Calculated properties

formula & symmetry & system & functional & result \\
\hline
rhombohedral Al$_{3}$In$_{4}$P$_{6}$As & R3m & Sn atom occupying an In lattice site (site 1 of 4), 1/12 substitution & SevenNet-l3i5 (machine-learned potential) & energy of substitution 0.45 eV \\
monoclinic Zn$_{3}$Hg$_{2}$Se$_{3}$Te$_{2}$ & Cm & Fe atom occupying a Zn lattice site (site 1 of 3), 1/9 substitution & HSE06 & computed maximum gap around the Fermi energy 0.785 eV; computed energy gap between occupied and unoccupied states 0.785 eV; net spin magnetization integrated over the cell 4 μB; maximum local spin moment 3.538 μB \\